r2SCAN+rVV10 predicts that a Si atom (in C8H20N2Si; bonded to 2 N, and to O and Ru of the surface) of reacted SiH2(NHtBu)2 (split into C8H20N2Si (on O and Ru) and 2 × H (on Ru)) on 0.25 ML O(hcp)/Ru(0001)-(2×2) (0.57 nm⁻² coverage) (remark: other products may be lower) has a smallest bonded Si–N distance of 1.71 Å, a maximum Si–N bond length of 1.81 Å, a Si–O bond length to the surface of 1.63 Å, a Si–Ru bond length to the surface of 2.48 Å and a height above the topmost non-hydrogen atom of the adsorbate-free surface of 1.0 Å.